{"formula": "thermal ALD of Ru on Ru(0001) using Ru3(CO)12 and (CH3)2NNH2", "case": "doses: 10 Pa for 2 s then 100 Pa for 10 s, with 5 s purges", "xc": "a mean-field microkinetic model on r2SCAN+rVV10//rev-vdW-DF2 (worse than guessing on published processes)", "remark": "this model missed its lab check; the model has no sink for the precursor's carbon, so any that stays limits growth; unlimited, CVD-like growth from an endless supply of gas, with solid C favoured", "net Ru growth per cycle (200 °C) [atoms/nm²]": 74, "net Ru growth per cycle (300 °C) [atoms/nm²]": 17000, "net Ru growth per cycle (400 °C) [atoms/nm²]": 220000}